{"formula": "Ba2BiNbO6", "sg": "R-3", "xc": "LDA", "volume per atom [Å^3/atom]": 15.3}
{"formula": "KLiNb2O6", "sg": "R3", "xc": "HSE06", "remark": "doubtful", "volume per atom [Å^3/atom]": 12.7}